Calculated properties

Formula, Symmetry, Functional, Electronic DOS in a window of about ±0.4 eV centered on the Fermi energy [states/eV per atom]
Mg3Pb4S7, R-3m, PBEsol, 0.044
Cs4PtO4, I4/m, HSE12, 0.008